BaHfSe3 (Pnma), gap: G0W0, wavelength: 589, thickness: 500
functional: G0W0 from r²SCAN
computed G₀W₀ quasiparticle gap to which the spectrum is aligned: 1.44 eV

AlClSe (Pnnm), gap: G0W0, wavelength: 589, thickness: 500
functional: G0W0 from r²SCAN
computed G₀W₀ quasiparticle gap to which the spectrum is aligned: 5.81 eV

wurtzite cadmium selenide, gap: G0W0, wavelength: 589, thickness: 500
functional: G0W0 from r²SCAN
computed G₀W₀ quasiparticle gap to which the spectrum is aligned: 1.82 eV
measured: band gap = 1.74 eV (α, 298 K)